Calculated properties

the trirutile magnesium ditantalate (001) surface (film 4.6 angstroms in thickness) was studied in GGA-PBE, where its electron affinity χ equals 5.72 eV.